First-principles data

| crystal | symmetry | theory | remark | result |
|---|---|---|---|---|
| ZrAu6Al | P4/mmm | MACE-MPA-0 (machine-learned potential) | - | bulk modulus B 128 GPa |
| mercury peroxide | Pa-3 | BLYP | without LO-TO splitting | maximum zone-center phonon frequency (no LO-TO splitting) 722 1/cm |